tetragonal WGeSi (space group I4mm) by WC -> near-Fermi-level density of states (DOS, window half-width ≈ 0.2 eV) 0.176 states/eV per atom, Fermi velocity averaged over the Fermi surface 4.810 10⁵ m/s
Pd3Pt5 (space group I4/mmm) by PBEsol -> near-Fermi-level density of states (DOS, window half-width ≈ 0.4 eV) 1.521 states/eV per atom
orthorhombic FeTeS(010) (space group Pmn2_1), 9.6 Å film by PBEsol (remark: doubtful) -> E_vac − EF 4.85 eV
Ag(111), 12.0 Å film by PBE -> avg. NN distance rNN 2.933 Å, height difference between the highest and lowest nuclei in the film 9.605 Å, minimum atomic pair distance r_min 2.933 Å
beta-CsCl(110), 12.2 Å film by HSE06 -> conduction band minimum below the vacuum level 1.06 eV
Ge(001), 13.0 Å film, hydrogen-capped by RPBE (remark: doubtful: it includes the strain energy of another functional's geometry) -> surface formation energy with respect to the bulk and H2 molecules 0.701 J m⁻²
Li4Ga4SiGe3 (space group P-43m) by PBEsol -> isotropic aggregate VP 5.019 km/s, transverse acoustic velocity vT in polycrystalline form 3.013 km/s, elastic Debye temperature θD 382.4 K
half-Heusler HfNiSn, Sb(Sn), 1 in 8 by PET-OMat-S (machine-learned potential) -> ΔE_sub -0.14 eV